Calculated properties

rev-vdW-DF2 run on SiO₂(101) (α-cristobalite, 4.9 single silanols/nm²), band of the O-H stretch of hydrogen-bonded OH bonded to Si (the 3rd highest in wavenumber of 3 such; one mode per cell) at the reacting site after the step O-H* + Si(nPr)(OMe)3 → O-Si(nPr)(OMe)2* + MeOH, supercell cross-section 1.6 nm² (remark: the product may have lower forms) finished: ⟨d⟩ of the stretching bonds = 0.998 Å
r2SCAN+rVV10 run on Si(100)-(2×1), with one OH and one H on each dimer, and every OH on the same side of the row, band of the Hf-N stretch of N bonded to two C and Hf (mixed with the rock of CH3 bonded to N; 3 modes per cell) at the reacting site after the step O-H* + Hf(NEtMe)4 → O-Hf(NEtMe)3* + HNEtMe, 1.2 nm² cell (remark: the product may have lower forms) finished: ⟨d⟩ of the stretching bonds = 2.033 Å, k∥ (Cartesian, interatomic, along the bond) = 18.1 eV/Å², share of the assigned vibration in the band = 32 %